Simulation summary

r2SCAN on HSE06 geometries predicts that a Re atom occupying a Si lattice site in zinc-blende SiGe (space group F-43m) (an ordered alloy, charge +1, spin 1, about Td symmetry, nucleus: Re with 4 Ge at 2.46 Å, part of the defect and with the most spin) (remark: transition-metal guests' couplings missed their lab check; the orbital term is left out, and may be large) has an anisotropic ¹⁸⁷Re hyperfine constant b (A∥ = a + 2b) of 0.00 MHz.
r2SCAN on HSE06 geometries predicts that a Re atom occupying a Zn lattice site in B4 ZnO (charge +2, spin 3/2, about Cs symmetry, nucleus: Re with 5 O at 1.92 to 2.09 Å, part of the defect and with the most spin) (remark: transition-metal guests' couplings missed their lab check; the orbital term is left out, and may be large) has an anisotropic ¹⁸⁷Re hyperfine constant b (A∥ = a + 2b) of -19.6 MHz.